Calculated properties

Within PBE0@PBE, Zr7N4O8 (P-1) is found to have a calculated smallest direct gap of 5.152 eV.
PtS (P42/mmc) was studied in DFT-HSE06, where its calculated smallest direct gap equals 1.691 eV. When it is measured, the optical gap is 0.8 eV (300 K, direct).
Within DFT-r2SCAN, wurtzite MgTe ((101̄0) in-plane biaxial strain of +4.5%, no out-of-plane cell relaxation) is found to have a calculated band gap of 2.7 eV. In experiments on unstrained MgTe (β, wurtzite, P63mc), the band gap is 3.49 eV (direct).
Within GW (G0W0 from PBE), Mg2ZnO3 (P-3m1) (-3% uniaxial strain along [0001]) is found to have a calculated band gap of 5.2 eV.
TaMo2CN2 (Cm) (-1.6% biaxial strain in the (100) plane) was studied in DFT-PBEsol, where its longest distance from C to its first shell of neighbours equals 2.204 Å and its strain normal to the (100) plane equals 0.922 %.
Mg₆O₁₂SeW (#148) was studied in HSE06@PBE, where its calculated band gap equals 4.6 eV.
Within PET-OMat-S (machine-learned potential), zinc blende CdS (#216) is found to have a bulk modulus of 54 GPa. As measured, CdS (greenockite, P63mc) has a bulk modulus of 62.7 GPa (single crystal, 298 K, adiabatic).
Within DFT (LDA), a sheet of Hf4ZrS10 is found to have a calculated smallest direct gap of 0.995 eV.